First-principles data

formula; method; remark; ΔG of adsorption at 200 °C and a pressure of 10 Pa, harmonic adsorbate model [eV]; ΔG of adsorption at 300 °C and a pressure of 10 Pa, harmonic adsorbate model [eV]; ΔG of adsorption at 400 °C and a pressure of 10 Pa, harmonic adsorbate model [eV]
CH3CH2CH3 adsorbate on Ni(111); optB88-vdW//rev-vdW-DF2; the same calculation in rev-vdW-DF2 missed its lab check on binding energies; 0.62; 0.84; 1.05
CH2C(OH)CHCO adsorbate on Rh(111); optB88-vdW//rev-vdW-DF2; the same calculation in rev-vdW-DF2 missed its lab check on binding energies; -1.42; -1.10; -0.79
SiBr3Cl surface species on an MoSi2(112) slab (tetragonal, Si-terminated); r2SCAN+rVV10//rev-vdW-DF2; the same calculation in rev-vdW-DF2 missed its lab check on binding energies; 0.76; 1.02; 1.27
PH3* on Si-terminated NiSi2(111); r2SCAN+rVV10//rev-vdW-DF2; the same calculation in rev-vdW-DF2 missed its lab check on binding energies; 0.59; 0.81; 1.02